Formula  Method  Lead of parallel spins over the best other order [meV per magnetic atom]
perovskite CaCrO3  r2SCAN+U  -13